Si3Ge2C3 in Fmm2, (110) slab, 7.1 Å thick by PET-OMAD-S (machine-learned potential) → γ_surf 1.71 J m-2
NbP in I41md, (100) slab, 10.0 Å thick by PET-OMat-S+D3(BJ) (machine-learned potential) → γ_surf 3.34 J m-2
alpha-NaFeO2-type SrHfN2, (11-20) slab, 9.9 Å thick by DFT (LDA) → γ_surf 1.75 J m-2
PdCoO2 delafossite, (11-20) slab, 5.7 Å thick by DFT-PBE → γ_surf 1.41 J m-2
Al2O3 in Pbcn, (010) surface, 7.2 Å film by optB88-vdW (remark: doubtful: it includes the strain energy of another functional's geometry) → γ_surf 2.35 J m-2 [lab value: Al2O3 (phase not stated): mean surface energy = 0.905 J/m² (polycrystal)]
GaInAsBi in P3m1, (11-20) slab, 8.7 Å thick by PET-OMat-S (machine-learned potential) → γ_surf 0.30 J m-2
Y2Mn2AlSb in Amm2, (010) slab, 7.9 Å thick by DFT-r2SCAN (remark: doubtful: it includes the strain energy of another functional's geometry) → γ_surf 1.37 J m-2
GeSi4C in Imm2, (010) slab, 7.2 Å thick by DFT (LDA) (remark: doubtful: it includes the strain energy of another functional's geometry) → γ_surf 1.33 J m-2